Simulation summary

Ba5Co5O14 (space group P-3m1) | r2SCAN meta-GGA | enthalpy of formation: -2.07 eV per atom